{"formula": "potassium trichlorocadmate (KCdCl3)", "sg": "Pm-3m", "xc": "DFT-PBEsol", "cell volume per atom [A^3/atom]": 27.4}
{"formula": "NiAg2Al3", "sg": "P4/mmm", "xc": "DFT-PBE", "lattice parameter a [Å]": 2.954, "c lattice constant [Å]": 10.38, "ρ [g/cm^3]": 6.515, "average nearest-neighbour interatomic distance [Å]": 2.662, "smallest interatomic separation [Å]": 2.507}
{"formula": "Si5C4Ge", "sg": "Cm", "xc": "DFT-r2SCAN", "N(E) within ~0.4 eV of E_F [states/eV per atom]": 0.088}
{"formula": "palladium ditelluride (PdTe2)", "case": "film with its surfaces parallel to the (10-10) planes, about 10 Å thick, with Se for the outermost Te", "xc": "vdW-DF-cx", "N(E) within ~0.2 eV of E_F [states/eV per atom]": 0.428}